Computed values

GGA-PBEsol gives an atomically thin sheet of In3Ga3S3Te2Se (remark: doubtful) an electron affinity of 3.69 eV.
GGA-PBE gives the (100) facet of lead calcium hydride (PbCaH4) (Pmn2_1) (thickness t = 5.4 Å) an electron affinity of 2.51 eV.
GGA-PBE predicts that an ordered SnS0.4Se0.6(11-20) slab (R-3m) (thickness t = 6.3 Å) has an electron affinity of 4.09 eV.
GGA-PBE predicts that an ordered Si0.5Ge0.25Sn0.25(11-20) slab (R3m) (H-terminated 8.1 Å slab) has an electron affinity of 3.46 eV.